{"compound": "GeRh4Zn3", "space_group": "P4/mmm, No. 123", "method": "DFT-r2SCAN", "reflectance at 450 nm [%]": 50, "reflectance at 550 nm [%]": 52, "reflectance at 633 nm [%]": 49, "reflectance at 650 nm [%]": 49}
{"compound": "C15 Cr2Ti", "method": "DFT-r2SCAN", "reflectance at 450 nm [%]": 61, "reflectance at 550 nm [%]": 65, "reflectance at 633 nm [%]": 69, "reflectance at 650 nm [%]": 69}
{"compound": "Pd2AuBi", "space_group": "Fm-3m", "method": "DFT-r2SCAN", "reflectance at 450 nm [%]": 52, "reflectance at 550 nm [%]": 55, "reflectance at 633 nm [%]": 54, "reflectance at 650 nm [%]": 53}
{"compound": "AlIr2Mg", "space_group": "P4/mmm, No. 123", "method": "DFT-r2SCAN", "reflectance at 450 nm [%]": 46, "reflectance at 550 nm [%]": 45, "reflectance at 633 nm [%]": 41, "reflectance at 650 nm [%]": 40}